the gas-phase protolysis Al(CH3)3 + (CH3)3CNH2 → Al((CH3)3CNH)(CH3)2 + CH4 by r²SCAN-D4//ωB97X-D3(BJ) -> enthalpy of reaction at 298 K -101.1 kJ/mol
gas-phase reaction Al(EtCp)Cl2 → Al(cyclo[C(CH2)CHCHCHCH])Cl2 + CH3 by PBE0-D3(BJ) (remark: not checked against measurements) -> reaction enthalpy at 298 K 325.8 kJ/mol, entropy change of the reaction at 298 K and 1 bar 170 J/(mol K)
gas-phase reaction Al(CH3CH(CH3)O)(CH3)2 + Si(OH)(OSiH3)3 → Al(CH3)2(OH) + Si(OSiH3)3(OCH(CH3)2), second reactant: a molecular model of a lone silanol; surface modeled: silica by PBE0-D3(BJ)//ωB97X-D3(BJ) (remark: not checked against measurements) -> enthalpy of reaction at 298 K -8.0 kJ/mol
the gas-phase silylation MoO2Cl2 + SiH2Cl2 → MoO2(SiHCl2)Cl + HCl by PW6B95-D3(BJ)//ωB97X-D3(BJ) (remark: not checked against measurements; a species has a lower, rearranged form) -> enthalpy of reaction at 298 K 112.3 kJ/mol
the gas-phase ligand exchange TiBr4 + SiH2I2 → TiBr3I + SiH2BrI by CCSD(T)//ωB97X-D3(BJ) (remark: not checked against measurements) -> enthalpy of reaction at 298 K -2.1 kJ/mol
the gas-phase abstraction Al(CH3)2Cl + SiH3 → Al(CH3)2 + SiH3Cl by PBE0-D3(BJ)//ωB97X-D3(BJ) -> enthalpy of reaction at 298 K 56.0 kJ/mol
gas-phase reaction RuCpEt(CO)2 → RuCpH(CO)2 + C2H4 by CCSD(T)//PBE0-D3(BJ) (remark: not checked against measurements) -> reaction enthalpy at 298 K 61.9 kJ/mol
the gas-phase ligand exchange WF6 + SiH2I2 → WF5I + SiH2FI by CCSD(T)//ωB97X-D3(BJ) (remark: not checked against measurements) -> enthalpy of reaction at 298 K -0.8 kJ/mol
gas-phase reaction Al(C2H5)2(CH3O) → Al(C2H5)2 + CH3O by RPBE//PBE0-D3(BJ) (remark: not checked against measurements) -> reaction enthalpy at 298 K 420.1 kJ/mol
vapor-phase SiCl₂ insertion into a bond of Al(CH₃)₂Cl producing Al(SiCl₃)(CH₃)₂ by CCSD(T)//ωB97X-D3(BJ) -> enthalpy of reaction at 298 K -71.4 kJ/mol
gas-phase reaction SiH3N(C(CH3)(NCH3))(CH3) → SiH3N(C(CH3)(N))(CH3) + CH3 by CCSD(T)//PBE0-D3(BJ) (remark: not checked against measurements) -> reaction enthalpy at 298 K 322.0 kJ/mol
the gas-phase oxygen transfer MoO3 + CO → MoO2 + CO2 by ωB97M-V//ωB97X-D3(BJ) (remark: this method missed its lab check on transition metals' reaction enthalpies) -> enthalpy of reaction at 298 K 22.5 kJ/mol, Gibbs free energy change for the reaction at 100 °C and 1 bar 19.6 kJ/mol, Gibbs free energy change for the reaction at 200 °C and 1 bar 19.0 kJ/mol, Gibbs free energy change for the reaction at 300 °C and 1 bar 18.5 kJ/mol, Gibbs free energy change for the reaction at 400 °C and 1 bar 18.1 kJ/mol
the gas-phase reaction SiH3(NHiPr) → SiH4 + HN=CMe2 by PBE0-D3(BJ) (remark: not checked against measurements) -> reaction enthalpy at 298 K 126.1 kJ/mol, ΔrS(298 K, 1 bar) 141 J/(mol K)
gas-phase reaction AlH2(dmap) → AlH(CH3N(CH2)CH2CH(CH3)O) + H2, dmap: 1-dimethylamino-2-propoxide by CCSD(T)//PBE0-D3(BJ) (remark: the same calculation in ωB97M-V missed its lab check) -> reaction enthalpy at 298 K 119.3 kJ/mol
gas-phase reaction Hf(MeCp)2Me(OMe) → Hf(MeCp)2HMe + HCHO by ωB97M(2)//PBE0-D3(BJ) (remark: not checked against measurements) -> reaction enthalpy at 298 K 232.9 kJ/mol
metathesis reaction MoO₂Br₂ + BH₃ → MoH(O)₂Br + BH₂Br in the gas phase by PBE0-D3(BJ)//ωB97X-D3(BJ) (remark: not checked against measurements) -> enthalpy of reaction at 298 K 44.3 kJ/mol
metathesis reaction MoBr₄ + Al(CH₃)₂Cl → MoBr₃Cl + Al(CH₃)₂Br in the gas phase by ωB97M-V//ωB97X-D3(BJ) (remark: not checked against measurements) -> enthalpy of reaction at 298 K 7.1 kJ/mol, Gibbs free energy change for the reaction at 100 °C and 1 bar 1.7 kJ/mol, Gibbs free energy change for the reaction at 200 °C and 1 bar 0.1 kJ/mol, Gibbs free energy change for the reaction at 300 °C and 1 bar -1.5 kJ/mol, Gibbs free energy change for the reaction at 400 °C and 1 bar -3.2 kJ/mol
gas-phase conversion of AlCl₃ to AlCl₂I via protonolysis by HI with release of HCl by r²SCAN-D4//ωB97X-D3(BJ) -> enthalpy of reaction at 298 K 13.6 kJ/mol
gas-phase reaction BH3 + NH3 → BH2(NH2) + H2 by ωB97M(2)//PBE0-D3(BJ) (remark: not checked against measurements) -> reaction enthalpy at 298 K -138.7 kJ/mol
gas-phase silylation reaction MoO₂F₂ + SiH₄ → MoO₂(SiH₃)F + HF by PBE0-D3(BJ)//ωB97X-D3(BJ) (remark: not checked against measurements; a species has a lower, rearranged form) -> enthalpy of reaction at 298 K 101.3 kJ/mol
gas-phase reaction CH3CH(CH3)NCH2 → CH3CHCH2 + CH2NH by r²SCAN-D4//PBE0-D3(BJ) (remark: not checked against measurements) -> reaction enthalpy at 298 K 97.5 kJ/mol
gas-phase reaction Ir(hfac)(CO)2 + H2 → IrH(CO)2 + Hhfac, hfac: hexafluoroacetylacetonato by ωB97M-V//PBE0-D3(BJ) (remark: not checked against measurements) -> reaction enthalpy at 298 K 186.7 kJ/mol, Gibbs free energy change of the reaction at 298 K and 1 bar 159 kJ/mol, Gibbs free energy change of the reaction at 500 K and 1 bar 139 kJ/mol, Gibbs free energy change of the reaction at 700 K and 1 bar 120 kJ/mol
gas-phase reaction Ru(C6H6) + Si(NH2)4 → RuH(NHSi(NH2)3)(C6H6), second reactant: a molecular model of an amino group; surface modeled: silicon nitride by ωB97M-V//ωB97X-D3(BJ) (ωB97X-V for some structures) (remark: not checked against measurements; the new group bends back onto the metal, which a surface may not allow) -> enthalpy of reaction at 298 K -187.6 kJ/mol, Gibbs free energy change for the reaction at 100 °C and 1 bar -119.5 kJ/mol, Gibbs free energy change for the reaction at 200 °C and 1 bar -100.3 kJ/mol, Gibbs free energy change for the reaction at 300 °C and 1 bar -81.0 kJ/mol, Gibbs free energy change for the reaction at 400 °C and 1 bar -61.7 kJ/mol
gas-phase reaction GeH3(NHMe) → GeH4 + HN=CH2 by CCSD(T)//PBE0-D3(BJ) (remark: not checked against measurements) -> reaction enthalpy at 298 K 96.4 kJ/mol